Q: What does r²SCAN give for MgIn6Sn in P4/mmm?
A: The formation energy from the elements is 0.00 eV/atom.